- cubic ReO3: SCAN+rVV10 average DOS within approximately ±0.4 eV of the Fermi level 0.230 states/eV per atom
- Al3NiPt2Hf3 in P31m: HISS average DOS within approximately ±0.4 eV of the Fermi level 0.219 states/eV per atom
- Ti2HfMg3N6 in C2/m: DFT (PBEsol) volume per atom 10.2 Å³ per atom
- hexagonal SnMn3, In-on-Sn substitution, 1 in 6: BEEF-vdW (remark: doubtful: it includes the strain energy of another functional's geometry) energy of substitution 0.16 eV
- Ag2NiGaF8 in Cmmm, (010) surface, 7.4 Å film: DFT (PBEsol) magnetic moment per atom 0.12 Bohr magnetons per atom
- Cu9ZnGa2 in P4/mmm, neutral Zn-on-Ga antisite, 48-atom cell, from the pure elements: DFT (r2SCAN) ΔEf 0.05 eV
- NbZr2(001) surface in P4/nmm, 11.3 Å film: r2SCAN+SOC workfunction 3.24 eV
- Ag2HgSnSSe3 in Cm, Au substituting for Hg, 1 in 4: DFT (r2SCAN) unit-cell parameter a 8.368 Å, length of lattice vector b 8.463 Å, c 7.376 Å, mean distance between the dopant and its 4 nearest neighbours 2.578 Å, atomic volume change ΔΩ/Ω0 -1.136 %
- AgIrCa2C in P4/mmm, Pt-on-Ag substitution, 1 in 6: DFT (r2SCAN) average DOS within approximately ±0.4 eV of the Fermi level 0.330 states/eV per atom
- Sr2Sn2Bi in Cmmm, (110) surface, 4.4 Å film: HISS average DOS within approximately ±0.2 eV of the Fermi level 0.963 states/eV per atom
- Mo3Ta4(0001) surface in R-3m, 13.1 Å film: DFT (r2SCAN) mean nearest-neighbour distance 2.679 Å, film thickness (nucleus to nucleus) 11.63 Å, minimum nearest-neighbour distance 2.540 Å
- Ru5FeTi3Si3 in Imm2: DFT (r2SCAN) B0 262 GPa
- Heusler GaMnCo2(110) surface, 8.0 Å film: DFT (PBEsol) mean nearest-neighbour distance 2.401 Å, film thickness (nucleus to nucleus) 6.311 Å, minimum nearest-neighbour distance 2.348 Å
- ThRb2Cl2I4 in C2/m, neutral I vacancy, 36-atom cell: DFT (r2SCAN) avg. 1NN radial relaxation around the defect (+ outward, − inward) 0.137 Å, maximum change in position of a host atom 0.778 Å
- NaCs2AsBr6 in Fm-3m, neutral Br vacancy, 30-atom cell, from the pure elements: PBEsol+D3(BJ) (remark: doubtful: it includes the strain energy of another functional's geometry) ΔEf 3.06 eV
- ZnCuLa2Si2 in P-6m2, neutral La vacancy, 24-atom cell: DFT (PBEsol) average DOS within approximately ±0.4 eV of the Fermi level 0.568 states/eV per atom
- Y2SiS in I4_1/amd, neutral S vacancy, 32-atom cell, from the pure elements: DFT (r2SCAN) ΔEf 5.20 eV
- Sn2Ge3 in I41, neutral Ge-on-Sn antisite, 30-atom cell, Sn-rich: PET-MAD-S 1.6 (machine-learned potential) ΔEf -0.09 eV
- MgLaPd2 in R-3m: TM average DOS within approximately ±0.2 eV of the Fermi level 0.487 states/eV per atom, average electron speed at the Fermi level 4.956 10⁵ m/s
- Bi2HgSn2(100) surface in P4/mbm, 4.3 Å film: HSEsol+SOC (remark: doubtful: it includes the strain energy of another functional's geometry) surface formation energy 0.31 J/m²
- Cu3CaSi4O12 in Im-3: DFT (PBEsol) (remark: doubtful) average electron effective mass 6.86 m0
- Mo2WO6 in P4_2/mnm: DFT (PBEsol) formation energy -1.98 eV atom⁻¹
- Mo3TaS4Te4 in Pm, Bi-on-Te substitution (site 3 of 4), 1 in 8: rev-vdW-DF2 average DOS within approximately ±0.4 eV of the Fermi level 0.296 states/eV per atom
- RuTl2Cl2Br4(110) surface in C2/m, 17.0 Å film: DFT (PBEsol) surface formation energy 0.07 J/m²